Computed values

1. ordered Ge0.75Si0.25C [No. 6]: GGA-PBEsol density of electronic states g(E) within roughly 0.4 eV on either side of the Fermi level 0.220 states/eV per atom
2. ordered ScSe0.5S0.5 [No. 194]: HSE03 density of electronic states g(E) within roughly 0.4 eV on either side of the Fermi level 0.332 states/eV per atom
3. barium calcium nickel silicide BaCaNi2Si2 [No. 99], K at the Ba position, 1 of 4 replaced: TM density of electronic states g(E) within roughly 0.4 eV on either side of the Fermi level 0.707 states/eV per atom
4. ordered Pd4Te0.5S0.5 [No. 81]: HISS density of electronic states g(E) within roughly 0.4 eV on either side of the Fermi level 0.328 states/eV per atom
5. barium nickel osmium oxide Ba2NiOsO6 [No. 225], La at the Ba position, 1 of 8 replaced: GGA-PBEsol density of electronic states g(E) within roughly 0.4 eV on either side of the Fermi level 0.464 states/eV per atom, spin polarization near EF 41.43 %, total spin moment ms of the cell 16.37 Bohr magnetons, maximum local spin moment 1.623 Bohr magnetons
6. Ge2Si5C [No. 156]: LDA density of electronic states g(E) within roughly 0.4 eV on either side of the Fermi level 0.099 states/eV per atom
7. Rh-Cu compound RhCu8 [No. 139]: r²SCAN density of electronic states g(E) within roughly 0.4 eV on either side of the Fermi level 0.437 states/eV per atom
8. La-Mn-Al compound LaMnAl11 [No. 2], Hg at the Al position (next to 10 Al), 1 of 22 replaced: r2SCAN+rVV10 density of electronic states g(E) within roughly 0.4 eV on either side of the Fermi level 0.434 states/eV per atom